{"compound": "CH3CH(CH3)OH* → CH3CH(CH2)OH* + H* on ethylbenzene-precovered Mo(110) (1.7 molecules/nm²)", "system": "1.75 nm² cell, PhEt: ethylbenzene", "method": "harmonic transition-state theory on optB88-vdW//rev-vdW-DF2", "remark": "the same calculation in rev-vdW-DF2 missed its lab check on clean surfaces' barriers; the search may have missed a lower arrangement of the layer; any barrier to entering the layer is left out; may be too fast, as any rise to the separated fragments isn't counted", "log10 γ (reaction probability per gas-phase collision with the surface, no blocking by the layer, 300 °C)": -2.6}
{"compound": "CH3CH2OH* dissociation to CH3CH2O* + H* on C2H5/Ru(0001) with 4.9 C2H5 species/nm²", "system": "1.02 nm² cell", "method": "harmonic transition-state theory on r2SCAN+rVV10//rev-vdW-DF2", "remark": "the same calculation in rev-vdW-DF2 missed its lab check on clean surfaces' barriers; the layer has a lower arrangement that the search missed; the layer rearranges into a lower form than its reference; the search may have missed a lower arrangement of the layer; any barrier to entering the layer is left out", "log10 γ (reaction probability per gas-phase collision with the surface, no blocking by the layer, 300 °C)": -0.6}
{"compound": "reaction Ru(acac)3* → Ru(CH3C(O)CC(CH3)O)(acac)2* + H* on Al-terminated RuAl(100) precovered with 11.2 H per nm²", "system": "1.61 nm² cell, acac: acetylacetonate", "method": "harmonic transition-state theory on r2SCAN+rVV10//rev-vdW-DF2", "remark": "the same calculation in rev-vdW-DF2 missed its lab check on clean surfaces' barriers; the barrier may be far too high, as the path may not begin at the reactant's lowest pose; any barrier to entering the layer is left out; may be too fast, as any rise to the separated fragments isn't counted", "log10 γ (reaction probability per gas-phase collision with the surface, no blocking by the layer, 300 °C)": 0.0}
{"compound": "the reaction AlI3* → AlI2* + I* on Al/Ni-terminated NiAl(110) precovered with 1.2 iPr-dad per nm²", "system": "1.64 nm² cell, iPr-dad: 1,4-diisopropyl-1,4-diazabutadiene", "method": "harmonic transition-state theory on rev-vdW-DF2", "remark": "this method missed its lab check on clean surfaces' barriers; an earlier saddle may be higher; may be too fast, as any rise to the separated fragments isn't counted", "log10 γ (reaction probability per gas-phase collision with the surface, no blocking by the layer, 300 °C)": 0.0}
{"compound": "the reaction Co(CH2CHCH2)(CO)3* → Co(CH2CHCH)(CO)3* + H* on Co/Si-terminated CoSi(100) precovered with 15.4 H per nm²", "system": "1.56 nm² cell", "method": "harmonic transition-state theory on RPBE//rev-vdW-DF2", "remark": "may be too fast, as any rise to the separated fragments isn't counted", "log10 γ (reaction probability per gas-phase collision with the surface, no blocking by the layer, 300 °C)": -21.6}
{"compound": "reaction Rh(acac)(cod)* → Rh(cyclo[CH2CH2CHCHCH2CHCHCH])(acac)* + H* on Rh(211) precovered with 7.9 O per nm²", "system": "1.78 nm² cell, acac: acetylacetonate, cod: 1,5-cyclooctadiene", "method": "harmonic transition-state theory on r2SCAN+rVV10//rev-vdW-DF2", "remark": "the same calculation in rev-vdW-DF2 missed its lab check on clean surfaces' barriers; the barrier may be too high, as the path starts above the reactants' lowest state; the surface itself rearranges; any barrier to entering the layer is left out; the slab's lower magnetic state isn't used; may be too fast, as any rise to the separated fragments isn't counted", "log10 γ (reaction probability per gas-phase collision with the surface, no blocking by the layer, 300 °C)": 0.0}
{"compound": "reaction NiCp(NO)* → Ni(NO)* + (Cp)* on Ni/Si-terminated NiSi(111) precovered with 2.6 N(CH3)2 per nm²", "system": "1.16 nm² cell", "method": "harmonic transition-state theory on r2SCAN+rVV10//rev-vdW-DF2", "remark": "the same calculation in rev-vdW-DF2 missed its lab check on clean surfaces' barriers; the layer rearranges into a higher form than its reference, and a lower one may exist; the path may rise further; only an estimate, as no saddle converged; may be too fast, as any rise to the separated fragments isn't counted", "log10 γ (reaction probability per gas-phase collision with the surface, no blocking by the layer, 300 °C)": 0.0}
{"compound": "the reaction MoOCl4* → MoCl4* + O* on Si-terminated tetragonal MoSi2(112) precovered with 5.6 I per nm²", "system": "1.24 nm² cell", "method": "harmonic transition-state theory on RPBE//rev-vdW-DF2", "remark": "the barrier may be too high, as the path starts above the reactants' lowest state; the surface itself rearranges; the layer rearranges into a higher form than its reference, and a lower one may exist; the search may have missed a lower arrangement of the layer; any barrier to entering the layer is left out; may be too fast, as any rise to the separated fragments isn't counted", "log10 γ (reaction probability per gas-phase collision with the surface, no blocking by the layer, 300 °C)": -32.5}
{"compound": "CH3OH(ad) → CH3O(ad) + H(ad) on EtCp/Ir(211) (EtCp precoverage 1.6 × 10¹⁴ cm⁻²)", "system": "1.82 nm² cell", "method": "harmonic transition-state theory on RPBE//rev-vdW-DF2", "remark": "any barrier to entering the layer is left out", "log10 γ (reaction probability per gas-phase collision with the surface, no blocking by the layer, 300 °C)": -5.6}
{"compound": "reaction ScCp3* → ScCp2* + (Cp)* on Al/Sc-terminated Al3Sc(111) precovered with 2.5 (Cp) per nm²", "system": "2.03 nm² cell", "method": "harmonic transition-state theory on RPBE//rev-vdW-DF2", "remark": "any barrier to entering the layer is left out; only an estimate, as no saddle converged; may be too fast, as any rise to the separated fragments isn't counted", "log10 γ (reaction probability per gas-phase collision with the surface, no blocking by the layer, 300 °C)": -19.4}
{"compound": "elementary reaction SiHCl3* → SiHCl2* + Cl* on the Si-terminated (111) surface of C54-phase TiSi2 at a preadsorbed F coverage of 13.2 nm⁻²", "system": "1.36 nm² cell", "method": "harmonic transition-state theory on rev-vdW-DF2", "remark": "this method missed its lab check on clean surfaces' barriers; the surface itself rearranges; counts from the reactant's rearranged layer; the search may have missed a lower arrangement of the layer; may include a further rebuilding of the surface; the layer is metastable; may be too fast, as any rise to the separated fragments isn't counted; further bonds break past the saddle", "log10 γ (reaction probability per gas-phase collision with the surface, no blocking by the layer, 300 °C)": -23.8}
{"compound": "the reaction WOCl4* → WOCl3* + Cl* on Si-terminated tetragonal WSi2(112) precovered with 12.1 O per nm²", "system": "1.24 nm² cell", "method": "harmonic transition-state theory on rev-vdW-DF2", "remark": "this method missed its lab check on clean surfaces' barriers; the barrier may be far too high, as the path may not begin at the reactant's lowest pose; the surface itself rearranges; the layer rearranges into a higher form than its reference, and a lower one may exist; may include a further rebuilding of the surface; a lower path, on which other bonds change too, may exist", "log10 γ (reaction probability per gas-phase collision with the surface, no blocking by the layer, 300 °C)": -8.4}
{"compound": "the reaction SiH2I2* → SiH2I* + I* on Ni-terminated δ-Ni2Si(100) (axes b < a < c) precovered with 2.9 CH2CHCH2 per nm²", "system": "1.05 nm² cell", "method": "harmonic transition-state theory on RPBE//rev-vdW-DF2", "remark": "the barrier may be too high, as the path starts above the reactants' lowest state; the saddle has no imaginary mode on a rigid slab; the layer rearranges into a higher form than its reference, and a lower one may exist; the barrier may be too low, as DFT didn't follow the whole path", "log10 γ (reaction probability per gas-phase collision with the surface, no blocking by the layer, 300 °C)": -16.3}
{"compound": "SiH2Br2* → SiH2Br* + Br* on the Sc/Si-terminated ScSi(010) surface (lattice constants c < a < b)", "method": "harmonic transition-state theory on RPBE//rev-vdW-DF2", "remark": "it probably has a faster way to split; no saddle was found on the path", "reactive sticking coefficient at 300 °C (log10)": 0.0}
{"compound": "the reaction SiH3N(CH3)2* → N(CH3)2* + SiH3* on Si-terminated MnP-type RhSi(011) (axes b < a < c) precovered with 3.8 CH2CHCH2 per nm²", "system": "1.58 nm² cell", "method": "harmonic transition-state theory on r2SCAN+rVV10//rev-vdW-DF2", "remark": "the same calculation in rev-vdW-DF2 missed its lab check on clean surfaces' barriers; the layer has a lower arrangement that the search missed; the layer rearranges into a higher form than its reference, and a lower one may exist; any barrier to entering the layer is left out; only an estimate, as no saddle converged; may be too fast, as any rise to the separated fragments isn't counted", "log10 γ (reaction probability per gas-phase collision with the surface, no blocking by the layer, 300 °C)": -0.5}
{"compound": "elementary step Cu(dmap)2* → Cu(CH3N(CH3)CH2C(CH3)O)(dmap)* + H* over Al-terminated θ-phase CuAl2(001) carrying 2.7 CH3CH(CH2)CH3 nm⁻²", "system": "1.83 nm² cell, dmap: 1-dimethylamino-2-propoxide", "method": "harmonic transition-state theory on r2SCAN+rVV10//rev-vdW-DF2", "remark": "the same calculation in rev-vdW-DF2 missed its lab check on clean surfaces' barriers; the surface itself rearranges; the search may have missed a lower arrangement of the layer; any barrier to entering the layer is left out; may be too fast, as any rise to the separated fragments isn't counted", "log10 γ (reaction probability per gas-phase collision with the surface, no blocking by the layer, 300 °C)": 0.0}
{"compound": "SiH3N(CH3)2* dissociation to N(CH3)2* and SiH3* on the Si-terminated NbSi2(10-12) surface at a precoverage of 16.9 Nb nm⁻²", "system": "1.53 nm² cell", "method": "harmonic transition-state theory on r2SCAN+rVV10//rev-vdW-DF2", "remark": "the same calculation in rev-vdW-DF2 missed its lab check on clean surfaces' barriers; the surface itself rearranges; counts from the reactant's rearranged layer; the layer is metastable; only an estimate, as no saddle converged; may be too fast, as any rise to the separated fragments isn't counted", "reactive sticking coefficient at 300 °C (log10)": 0.0}
{"compound": "the reaction SiCl4* → SiCl3* + Cl* on Si-terminated NiSi2(111) precovered with 8.7 Cl per nm²", "system": "1.15 nm² cell", "method": "harmonic transition-state theory on rev-vdW-DF2", "remark": "this method missed its lab check on clean surfaces' barriers; the barrier may be too high, as the path starts above the reactants' lowest state; the surface itself rearranges; the layer rearranges into a higher form than its reference, and a lower one may exist; the barrier may be too low, as DFT didn't follow the whole path; may be too fast, as any rise to the separated fragments isn't counted", "log10 γ (reaction probability per gas-phase collision with the surface, no blocking by the layer, 300 °C)": -26.2}
{"compound": "reaction IrCl(CO)3* → IrCl(CO)2* + CO* on Si-terminated IrSi(011) (axes b < a < c) precovered with 7.6 Cl per nm²", "system": "1.57 nm² cell", "method": "harmonic transition-state theory on RPBE//rev-vdW-DF2", "remark": "the layer rearranges into a higher form than its reference, and a lower one may exist; may be too fast, as any rise to the separated fragments isn't counted", "log10 γ (reaction probability per gas-phase collision with the surface, no blocking by the layer, 300 °C)": -28.9}